orthorhombic Sr3Cu3Zn (Imm2) was studied in r2SCAN, where its total magnetic moment per atom equals 0.00 μB per atom.
orthorhombic CsLu2CuSe4 (Cmcm) was studied in HSE06, where its calculated smallest direct band-gap energy Eg,dir equals 2.07 eV and its calculated energy gap including spin-orbit interaction equals 1.82 eV.